| crystal | space group | system | theory | remark | result |
|---|---|---|---|---|---|
| rhombohedral AlCInTe(11-20) surface | R3m | 3.9 Å thick layer | DFT (PBE) | doubtful: it includes the strain energy of another functional's geometry | surface formation energy 0.5 J/m² |
| rhombohedral GeSe | R3m | neutral interstitial Cu atom, selenium-rich, 32 atoms/cell | DFT (PBEsol) | - | energy of formation 1.4 eV |
| trigonal ordered In0.5Al0.5P0.5As0.5 | P3m1 | - | PET-OMat-S+D3(BJ) (machine-learned potential) | - | volume 24 A^3/atom |
| rhombohedral Sb2SeTe2 | R3m | ultrathin sheet, 2 monolayers | HSE06@PBE | doubtful | ionization energy 5.3 eV |
| Y2ScInN4 | R-3m | (11-20) surface, 8.5 Å film | DFT (PBE) | - | conduction band minimum below the vacuum level 2.9 eV |
| trigonal PdAgCuIn intermetallic | P3m1 | (11-20) surface plane, 4.6 Å thick layer | DFT (PBE) | - | WF 4.3 eV |
| rhombohedral InSbTe3 | R3m | ultrathin sheet, 2 monolayers | DFT-LDA | doubtful | ionization energy 5.1 eV |
| α-NaVO3 | C2/c | (001) surface, 5.5 Å film | DFT (PBE) | - | ionization energy 7.1 eV |